{"compound": "single Sr atom on freestanding 1H-NbS₂ monolayer with an S divacancy formed by removing the top and bottom S atoms of one column", "method": "r2SCAN+rVV10 on rev-vdW-DF2 geometries", "remark": "not checked against measurements; a trap on the path costs more to leave; noisy, as this method makes the sheet falsely magnetic", "through-sheet diffusion barrier from where the atom lands [eV]": 3.69}
{"compound": "one Pb atom on free-standing monolayer 1H-MoS2 with O in place of one S of the upper face", "method": "r2SCAN+rVV10", "remark": "not checked against measurements; assumes that the spin changes freely", "penetration barrier from above, relative to the landing site [eV]": 7.02, "ΔE‡ for upward passage through the sheet, relative to the landing site on the lower face [eV]": 6.81}
{"compound": "atomic fluorine (one atom) on freestanding 1L 1H-MoS₂ with one vacancy in the top S sublayer", "method": "rev-vdW-DF2 on r2SCAN+rVV10 geometries", "remark": "r2SCAN+rVV10 missed the one such barrier measured; bonds of the sheet break open; the atom probably desorbs more easily than it passes; partly strain, at r2SCAN+rVV10's lattice constant", "barrier to pass through the sheet from where it lands, from above [eV]": 5.70, "ΔE‡ for passage from below, landing-site reference [eV]": 3.39}
{"compound": "one H atom on free-standing monolayer 1H-MoS₂ with two S vacancies, one in each face and as close as they can be", "method": "rev-vdW-DF2 on r2SCAN+rVV10 geometries", "remark": "r2SCAN+rVV10 missed the one such barrier measured; only between two bound sites, not for getting free; leaving the opening costs more; partly strain, at r2SCAN+rVV10's lattice constant", "permeation barrier across the sheet relative to the landing site [eV]": 0.34}